First-principles data

With DFT (PBEsol), we obtain for aluminum-doped tetragonal ZrO2 (space group P42/nmc) with Al on 12.5% of its cation sites and compensating vacancies on 3.12% of its O sites (clamped to the polar phase's (001) plane at 0% biaxial strain, in its own lowest orientation, one quasi-random Zr28Al4O62 cell) (remark: not checked against measurements; the tetragonal cell is distorted, and is tetragonal only on average) a shortest edge of the pseudocubic cell of 5.009 Å, a middle edge of the pseudocubic cell of 5.047 Å and a longest edge of the pseudocubic cell of 5.261 Å.